DFT results

Formula	Symmetry	Theory	Result
Co1 Ga3 Sm8	P6₃mc	r2SCAN meta-GGA	dNN(Sm–Co) 2.72 angstrom; dNN(Sm–Ga) 2.99 angstrom
Hf1 O6 Pt1 Sr2	Fm3̄m	r2SCAN meta-GGA	dNN(Pt–O) 1.99 angstrom; dNN(Hf–O) 2.04 angstrom; dNN(Sr–O) 2.85 angstrom
B2 Cu5 O10 Sn1	P2₁/c	r2SCAN meta-GGA	dNN(B–O) 1.36 angstrom; dNN(Cu–O) 1.87 angstrom; dNN(Sn–O) 2.01 angstrom
Bi3 S6 Y1	P2₁/m	r2SCAN+rVV10	dNN(Bi–S) 2.63 angstrom; dNN(Y–S) 2.81 angstrom
Ga1 O5 Pb1 Pu1	C2/c	r2SCAN+U	dNN(Ga–O) 1.85 angstrom; dNN(Pu–O) 2.11 angstrom; dNN(Pb–O) 2.43 angstrom
Au3 F18 Sb2	P2₁/c	r2SCAN+rVV10	dNN(Sb–F) 1.87 angstrom; dNN(Au–F) 1.89 angstrom
herderite (CaBe(PO₄)F)	-	r2SCAN meta-GGA	dNN(P–O) 1.52 angstrom; dNN(Be–F) 1.56 angstrom; dNN(Ca–O) 2.34 angstrom
Ti2NbSb2	Cmc21	r2SCAN meta-GGA	dNN(Ti–Sb) 2.71 angstrom; dNN(Nb–Sb) 2.86 angstrom